DFT results

Calculations on neutral Hf on the Zr site (HfZr) in HfZrGe₂As₂ [P4mm, tetragonal] (24-atom cell, from the pure elements) with r²SCAN+rVV10 yield a defect formation energy of 0.3 eV.